DFT results

BaRhAl4 in Pmma was studied in r2SCAN, where its enthalpy of formation equals -0.58 eV/atom. Cs2KSbBr6 in P2_1/c was studied in r2SCAN+rVV10, where its enthalpy of formation equals -1.52 eV/atom. Li2Mg3Ir2Al in P-4m2 was studied in r2SCAN, where its enthalpy of formation equals -0.48 eV/atom. Hf2ZrAgN in P4/mmm was studied in r2SCAN, where its enthalpy of formation equals -0.79 eV/atom. V5Re4 in I4/mmm was studied in r2SCAN, where its enthalpy of formation equals -0.39 eV/atom. CrSCl in R3m was studied in r2SCAN+rVV10, where its enthalpy of formation equals -1.28 eV/atom. KHSeO3 in P-1 was studied in r2SCAN, where its enthalpy of formation equals -1.29 eV/atom. Experimentally, KHSeO3 (phase not stated) has a formation enthalpy of -773.49 kJ/mol (polycrystal, 298.15 K, solution calorimetry). PbSiF6 in R-3m was studied in r2SCAN, where its enthalpy of formation equals -3.15 eV/atom. MnFe2 in Cmcm was studied in r2SCAN, where its enthalpy of formation equals 0.16 eV/atom. Within r2SCAN+rVV10, Cu3(SeO3)2I2 in C2/m is found to have an enthalpy of formation of -0.67 eV/atom. Pd4Sb in I4/m was studied in r2SCAN, where its enthalpy of formation equals -0.34 eV/atom. Within r2SCAN+rVV10, SnBi3 in Pmm2 is found to have an enthalpy of formation of 0.07 eV/atom. Within r2SCAN, Sc2FeC2 in Pnma is found to have an enthalpy of formation of -0.41 eV/atom. Mg7Ni2Cu2 in C2/m was studied in r2SCAN, where its enthalpy of formation equals -0.03 eV/atom. Within r2SCAN, Mg5Tl2 in Ibam is found to have an enthalpy of formation of -0.06 eV/atom. Within r2SCAN+U, PbLaFe2O6 in Imm2 is found to have an enthalpy of formation of -2.07 eV/atom. Within r2SCAN+U, AgMn3(BO3)4 in R32 is found to have an enthalpy of formation of -2.11 eV/atom. Sr2LaAgTe4 in P2/m was studied in r2SCAN+rVV10, where its enthalpy of formation equals -1.53 eV/atom. ScZr2Ru3 in P4/mmm was studied in r2SCAN, where its enthalpy of formation equals -0.72 eV/atom. Within r2SCAN, NiCu4ZnAl2 in P4/mmm is found to have an enthalpy of formation of -0.21 eV/atom. Within r2SCAN, BiRuTe in P2_1/c is found to have an enthalpy of formation of -0.22 eV/atom. Within r2SCAN+U, TlAg2CeBr6 in R3 is found to have an enthalpy of formation of -1.25 eV/atom. Within r2SCAN+U, BaEu2VO5 in Immm is found to have an enthalpy of formation of -3.08 eV/atom. Within r2SCAN+rVV10, C18H12O6Si in P-1 is found to have an enthalpy of formation of -0.30 eV/atom.